DFT results

Calculations on Si(OMe)4 adsorbed on hydroxylated α-Al2O3(0001), with 15.3 bridging OH per nm² (adsorbed without dissociation, 0.73/nm²) with r²SCAN+rVV10 yield a net Bader charge on the adsorbate of 0.00 e and a vacuum level shift on adsorption of -0.39 eV.
With r²SCAN+rVV10, we obtain for Mo(CO)6 adsorbed on Si0.5Ge0.5(100)-(2×1), with one Cl on each dimer atom (coverage 0.82 per nm², intact) (remark: one random arrangement of the alloy) a net Bader charge on the adsorbate of -0.04 e and a vacuum level shift on adsorption of -0.04 eV.
Calculations on SiF₂ on Si(100)(2×1) with a single OH and a single H on each dimer, the OH groups aligned on one side of the row (adsorbed without dissociation, 0.85/nm²) with r²SCAN+rVV10 (remark: at best metastable, as a reacted form is lower in r2SCAN+rVV10) yield a net Bader charge on the adsorbate of 0.00 e and a vacuum level shift on adsorption of 0.49 eV.
Calculations on Mo(CO) adsorbed on Mo(321) with an N precoverage of 10.8 nm⁻² (A = 1.11 nm²) with rev-vdW-DF2 (remark: the surface itself rearranges; the layer has a lower arrangement that the search missed; the search may have missed a lower arrangement of the layer) yield a net Bader charge on the adsorbate of 0.62 e, a work function change on adsorption of -0.11 eV and a highest harmonic wavenumber of the adsorbate of 1917 cm-1.
With r²SCAN+rVV10, we obtain for SiH4 adsorbed on bare CoSi2(111), ending in a Si-Co-Si trilayer (coverage 0.91 per nm², intact) (remark: at best metastable, as a reacted form is lower in r2SCAN+rVV10) a net Bader charge on the adsorbate of -0.02 e and a work function change on adsorption of -0.04 eV.
Calculations on imidazole adsorbed on hydroxylated monoclinic ZrO2(-111), with 4.5 bridging OH per nm² (coverage 0.75 per nm², intact) with r²SCAN+rVV10 yield a net Bader charge on the adsorbate of 0.05 e and a vacuum level shift on adsorption of -1.00 eV.
Calculations on BI(ads) on Cu(111) with rev-vdW-DF2 yield a net Bader charge on the adsorbate of -0.08 e, a work function change on adsorption (one adsorbate per 0.9 nm²) of -0.14 eV and a highest harmonic wavenumber of the adsorbate of 734 cm-1.
Calculations on AlBrCl₃ adsorbed on Al-terminated γ-TiAl(110) with rev-vdW-DF2 yield a net Bader charge on the adsorbate of -2.04 e, a work function change on adsorption (one adsorbate per 1.37 nm²) of 0.59 eV and a highest harmonic wavenumber of the adsorbate of 290 cm-1.
Calculations on CH3C(O)CHC(CH2)O adsorbed on Ru(0001) precovered with 15.7 Si per nm² (1.59 nm² cell) with rev-vdW-DF2 (remark: the search may have missed a lower arrangement of the layer) yield a net Bader charge on the adsorbate of -2.80 e, a work function change on adsorption of -0.49 eV and a highest harmonic wavenumber of the adsorbate of 3056 cm-1.
With rev-vdW-DF2, we obtain for TiNBr2 adsorbed on N/Ti-terminated TiN(100) a net Bader charge on the adsorbate of -0.75 e, a work function change on adsorption (one adsorbate per 1.07 nm²) of 1.08 eV and a highest harmonic wavenumber of the adsorbate of 842 cm-1.
With r²SCAN+rVV10, we obtain for SiMe3(OMe) adsorbed on amorphous HfO2 with 6.7 OH per nm² (coverage 0.84 per nm², intact) (remark: one small patch, and a learned potential made the glass) a net Bader charge on the adsorbate of 0.01 e and a vacuum level shift on adsorption of -0.38 eV.
With rev-vdW-DF2, we obtain for adsorbed PH₂ on Al/Co-terminated CoAl(110) a net Bader charge on the adsorbate of -0.31 e, a work function change on adsorption (one adsorbate per 0.91 nm²) of -0.23 eV and a highest harmonic wavenumber of the adsorbate of 2244 cm-1.
Calculations on Si₂H₆/a-SiO₂ with 4.1 surface OH groups per nm² (adsorbed without dissociation, 0.69/nm²) with r²SCAN+rVV10 (remark: one small patch, and a learned potential made the glass; the surface is metastable, as it has a lower form; some Bader basins are ill defined) yield a net Bader charge on the adsorbate of 0.04 e.
With rev-vdW-DF2, we obtain for SiHI adsorbed on Si-terminated PtSi(011) (axes b < a < c) a net Bader charge on the adsorbate of 0.26 e, a work function change on adsorption (one adsorbate per 1.58 nm²) of 0.14 eV and a highest harmonic wavenumber of the adsorbate of 2099 cm-1.
With rev-vdW-DF2, we obtain for H₂ on EtCp-precovered Ir(111) (1.2 EtCp/nm²) (A = 1.61 nm²) a net Bader charge on the adsorbate of -0.01 e, a work function change on adsorption of 0.00 eV and a highest harmonic wavenumber of the adsorbate of 4219 cm-1.
With rev-vdW-DF2, we obtain for atomic Cl adsorbed on Al/Ni-terminated NiAl(110) precovered with 7.5 AlCl per nm² (A = 0.94 nm²) (remark: the layer rearranges into a higher form than its reference, and a lower one may exist; an adsorbed state may be short-lived) a net Bader charge on the adsorbate of -0.69 e, a work function change on adsorption of 0.37 eV and a highest harmonic wavenumber of the adsorbate of 198 cm-1.
With rev-vdW-DF2, we obtain for adsorbed COOH on Al/Ir-terminated IrAl(110) a net Bader charge on the adsorbate of -0.59 e, a work function change on adsorption (one adsorbate per 1.02 nm²) of 0.08 eV and a highest harmonic wavenumber of the adsorbate of 3587 cm-1.
Calculations on CH₃N(CH)NH₂(ads) on Ni(111) with rev-vdW-DF2 yield a net Bader charge on the adsorbate of -0.05 e, a work function change on adsorption (one adsorbate per 0.85 nm²) of -1.75 eV and a highest harmonic wavenumber of the adsorbate of 3319 cm-1.
With rev-vdW-DF2, we obtain for CCHC adsorbed on Rh(111) with an C precoverage of 4.0 nm⁻² (A = 1.01 nm²) (remark: the layer rearranges into a higher form than its reference, and a lower one may exist) a net Bader charge on the adsorbate of -0.51 e, a work function change on adsorption of -0.34 eV and a highest harmonic wavenumber of the adsorbate of 3058 cm-1.
Calculations on BCl3 adsorbed on bare Co(0001) (coverage 1.19 per nm², intact) with r²SCAN+rVV10 (remark: at best metastable, as a reacted form is lower in r2SCAN+rVV10) yield a net Bader charge on the adsorbate of -0.72 e, a work function change on adsorption of -0.25 eV and a magnitude of the adsorbate's Hirshfeld spin moment of 0.02 μB.
Calculations on Ru(cyclo[CH2CHCHCHCHCH])(CO)3 adsorbed on Ru/Si-terminated CsCl-type RuSi(110) with rev-vdW-DF2 yield a net Bader charge on the adsorbate of -0.95 e, a work function change on adsorption (one adsorbate per 1.7 nm²) of -0.21 eV and a highest harmonic wavenumber of the adsorbate of 3069 cm-1.
Calculations on Zr(NEtMe)4 adsorbed on bare AlN(10-10) (adsorbed without dissociation, 0.59/nm²) with r²SCAN+rVV10 (remark: partly dissociated, with a bond stretched by over 18%) yield a net Bader charge on the adsorbate of -0.58 e and a vacuum level shift on adsorption of -1.12 eV.
Calculations on clean NiO(100) with adsorbed SiH₄ (adsorbed without dissociation, 0.73/nm²) with r²SCAN+rVV10 (remark: no Hubbard U) yield a net Bader charge on the adsorbate of 0.30 e, a vacuum level shift on adsorption of 0.21 eV and a magnitude of the adsorbate's Hirshfeld spin moment of 0.02 μB.
With rev-vdW-DF2, we obtain for SiCH₃* on Si-terminated tetragonal MoSi₂(112) with O* preadsorbed at 14.5 nm⁻² (A = 1.24 nm²) (remark: the surface itself rearranges; the layer rearranges into a higher form than its reference, and a lower one may exist; the layer has a lower arrangement that the search missed; may include a further rebuilding of the surface) a net Bader charge on the adsorbate of 0.09 e, a work function change on adsorption of -0.73 eV and a highest harmonic wavenumber of the adsorbate of 3073 cm-1.
With rev-vdW-DF2, we obtain for WHCp2 adsorbed on W(110) a net Bader charge on the adsorbate of -1.30 e, a work function change on adsorption (one adsorbate per 1.78 nm²) of -0.99 eV and a highest harmonic wavenumber of the adsorbate of 3151 cm-1.
With r²SCAN+rVV10, we obtain for HCl adsorbed on bare IrO2(110) (coverage 0.83 per nm², intact) (remark: the search probably missed a loosely bound state; distant slab atoms move, so it may depend on the cell's size; the thin slab distorts; at best metastable, as a reacted form is lower in r2SCAN+rVV10; a bond of the surface opens) a net Bader charge on the adsorbate of -0.01 e and a work function change on adsorption of 0.61 eV.
Calculations on CH2C(CH)N adsorbed on Ni/Si-terminated NiSi(010) (axes b < a < c) with rev-vdW-DF2 yield a net Bader charge on the adsorbate of -2.23 e, a work function change on adsorption (one adsorbate per 1.16 nm²) of -0.41 eV and a highest harmonic wavenumber of the adsorbate of 3139 cm-1.
Calculations on Si(OEt)4 adsorbed on bare Pt(111) (adsorbed without dissociation, 0.94/nm²) with r²SCAN+rVV10 yield a net Bader charge on the adsorbate of 0.05 e and a work function change on adsorption of -1.76 eV.
With r²SCAN+rVV10, we obtain for NH₂ adsorbed on the clean C54 TiSi₂(001) surface (adsorbed without dissociation, 0.64/nm²) (remark: the thin slab distorts; the surface is metastable, as it has a lower form) a net Bader charge on the adsorbate of -0.79 e, a work function change on adsorption of -0.24 eV and a magnitude of the adsorbate's Hirshfeld spin moment of 0.00 μB.
With r²SCAN+rVV10, we obtain for atomic H adsorbed on diamond(100)-(2×1), with one H on each dimer atom (θ = 0.99 nm⁻²) a net Bader charge on the adsorbate of -0.02 e, a vacuum level shift on adsorption of 0.09 eV and a magnitude of the adsorbate's Hirshfeld spin moment of 0.83 μB.
Calculations on Me-amd adsorbed on Ni-terminated δ-Ni2Si(100) (axes b < a < c) (Me-amd: N,N'-dimethylacetamidinate) with rev-vdW-DF2 yield a net Bader charge on the adsorbate of -0.64 e, a work function change on adsorption (one adsorbate per 1.05 nm²) of -1.21 eV and a highest harmonic wavenumber of the adsorbate of 3071 cm-1.
Calculations on H2S adsorbed on fluorinated rutile SnO2(110), with 4.7 terminal F and 4.7 bridging F per nm² (coverage 0.78 per nm², intact) with r²SCAN+rVV10 yield a net Bader charge on the adsorbate of 0.21 e and a vacuum level shift on adsorption of -0.50 eV.